Simulation summary

We ran PBEsol + Landauer transport on asymmetric Σ33 CSL boundary in bcc Mo with interstitial O, planes (-2 -13 5)/(-3 -3 2), misorientation 33.6° (90 sites prescreened with a machine-learned potential, this one at rank 66 from the most stable, 0.72 solute atoms per square nanometre) (remark: the same calculation in r2SCAN missed its lab check on pure metals' clean boundaries) and found that its segregation-induced change in GB specific resistance is 0.068 fΩ m², its RA product is 0.881 fΩ m², its mean electron reflection probability for incidence from the (-2 -13 5) grain is 52.9 %, its mean electron reflection probability for incidence from the (-3 -3 2) grain is 52.1 % and its area-normalised Landauer conductance, G/A is 0.5960 ×10¹⁵ S/m². When the gas-phase dissociation GeMeEt → GeEt + CH3 is calculated with PBE0-D3(BJ)//ωB97X-D3(BJ) (remark: not checked against measurements), the ΔE_diss(0 K) is 2.67 eV.